Calculated properties

formula  space group  system  functional  remark  result
monoclinic Co2Sn3Y3 (010) surface  C2/m, no. 12  film thickness 8.6 Å  DFT (PBEsol)  -  electronic density of states near the Fermi level (within about 0.2 eV) 0.913 states/eV per atom
NbW2Ge2Si4  I4mm  (110) surface, 6.9 Å film  HSE06 hybrid DFT  -  electronic density of states near the Fermi level (within about 0.2 eV) 0.510 states/eV per atom
BaMgPdAl  R3m  (11-20) surface, 6.7 Å film  HSE12s  -  electronic density of states near the Fermi level (within about 0.2 eV) 0.735 states/eV per atom
SrRuIrSi2  I-4m2  -  MVS  -  electronic density of states near the Fermi level (within about 0.2 eV) 0.406 states/eV per atom
tetragonal Al5In (110) surface  P4/mmm, no. 123  film thickness 8.3 Å  HSE06 hybrid DFT  doubtful  electronic density of states near the Fermi level (within about 0.2 eV) 0.351 states/eV per atom
tetragonal Au2BaGaGe (100) surface  P4/nmm, no. 129  film thickness 9.2 Å  TM  -  electronic density of states near the Fermi level (within about 0.2 eV) 0.556 states/eV per atom
tetragonal Au3BiMg2 (110) surface  P4/mmm, no. 123  film thickness 4.7 Å  r2SCAN meta-GGA  doubtful  electronic density of states near the Fermi level (within about 0.2 eV) 0.453 states/eV per atom
LaAlGe (lanthanum aluminum germanide)  -  (110)-oriented film, approximately 8 Å thick  vdW-DF-cx  -  electronic density of states near the Fermi level (within about 0.2 eV) 0.500 states/eV per atom
YSi2 (yttrium disilicide)  -  (110)-oriented film, thickness ≈ 8 Å, Sc substituted for the outermost Y  HISS+SOC  -  electronic density of states near the Fermi level (within about 0.2 eV) 0.332 states/eV per atom
rhombohedral STeTi  R-3m, no. 166  -  r2SCAN+D3(BJ)  -  electronic density of states near the Fermi level (within about 0.2 eV) 0.366 states/eV per atom
SrMgZnGe2  I-4m2  (100) surface, 10.9 Å film  DFT-LDA  -  electronic density of states near the Fermi level (within about 0.2 eV) 0.413 states/eV per atom
tetragonal Co3Ti2Y (110) surface  P4/mmm, no. 123  film thickness 6.3 Å  r2SCAN+rVV10  doubtful  electronic density of states near the Fermi level (within about 0.2 eV) 0.979 states/eV per atom
cubic AuCuInTi (110) surface  F-43m, no. 216  film thickness 4.5 Å  HSE06 hybrid DFT  -  electronic density of states near the Fermi level (within about 0.2 eV) 0.639 states/eV per atom
Ti2MoNi  P4/mmm  (110) surface, 8.7 Å film  r2SCAN meta-GGA  -  electronic density of states near the Fermi level (within about 0.2 eV) 0.984 states/eV per atom
cubic Cr3W (110) surface  Fm-3m, no. 225  film thickness 8.2 Å  DFT (PBEsol)  -  electronic density of states near the Fermi level (within about 0.2 eV) 1.024 states/eV per atom
Mn2Ge  P63/mmc  -  MS-B86bl  -  electronic density of states near the Fermi level (within about 0.2 eV) 0.619 states/eV per atom; spin polarization around the Fermi energy -6.87 %; maximum local spin moment 2.811 Bohr magnetons
trigonal Sb2SeY3 (11-20) surface  P-3m1, no. 164  film thickness 4.2 Å  DFT (PBEsol)  -  electronic density of states near the Fermi level (within about 0.2 eV) 0.517 states/eV per atom
tetragonal IrRu2Si3 (110) surface  P4/mmm, no. 123  film thickness 4.2 Å  r2SCAN meta-GGA  doubtful  electronic density of states near the Fermi level (within about 0.2 eV) 0.546 states/eV per atom
orthorhombic Ag2AuPt (110) surface  Pmm2, no. 25  film thickness 9.2 Å  r2SCAN+D3(BJ)-ATM+SOC  doubtful  electronic density of states near the Fermi level (within about 0.2 eV) 0.367 states/eV per atom
NbIr  -  (101) film, about 9 Å thick, with V for the outermost Nb  HISS  -  electronic density of states near the Fermi level (within about 0.2 eV) 0.438 states/eV per atom; spin polarization around the Fermi energy -2.16 %; maximum local spin moment 2.261 Bohr magnetons
tetragonal NiRu4Zr5  P4/mmm, no. 123  -  DFT (PBEsol)  -  electronic density of states near the Fermi level (within about 0.2 eV) 0.614 states/eV per atom
tetragonal AlPt8  I4/mmm, no. 139  -  DFT (PBEsol)  -  electronic density of states near the Fermi level (within about 0.2 eV) 0.892 states/eV per atom; Hill-averaged shear modulus GH 86.05 GPa; polycrystalline Young's modulus (Hill) 233.6 GPa; elastic constant C11 405.1 GPa; elastic constant C12 182.0 GPa; elastic constant C13 234.3 GPa
tetragonal As2Co2Nd  I4/mmm, no. 139  -  HSE06 hybrid DFT  -  electronic density of states near the Fermi level (within about 0.2 eV) 0.277 states/eV per atom; spin polarization around the Fermi energy -17.04 %; maximum local spin moment 2.830 Bohr magnetons
cubic GeIrLa (001) surface  P213, no. 198  film thickness 6.5 Å  r2SCAN+D3(BJ)-ATM  -  electronic density of states near the Fermi level (within about 0.2 eV) 0.676 states/eV per atom